First-principles data

formula  functional  E_rel (start = 0) [eV]
HfO2: the (−111) surface of monoclinic HfO2 with 1 C, 2 F and 3 H added, structure 97c7a8  Ours   (PBEsol)  -1.30
BN: monolayer hexagonal BN with 1 O added, and 2 B and 1 N removed, structure 7796fd  Ours   (PBEsol)  -1.41
SiO2: α-quartz with 1 C and 3 N added, and 2 O removed, structure e432fb  DFT (r2SCAN)  -0.42
Si: the Si(001) surface with 1 Br, 1 Cl, 1 Si and 1 H added, structure 6e0ccf  Ours   (PBEsol)  -0.75
MoS2: monolayer MoS2 with 2 Mo and 1 Pd added, structure 692ebd  Ours   (PBEsol)  -3.17
GaN: GaN with 2 N and 2 H added, in charge state +2, structure 2cc957  DFT (r2SCAN)  -0.74
WS2: monolayer WS2 with 1 Au, 1 P and 1 W added, and 2 S removed, structure eac6c5  Ours   (PBEsol)  -5.68
m-ZrO2 with 1 C and 1 Y added and 1 Zr removed (q = −1, structure 008243)  Ours   (PBEsol)  0.00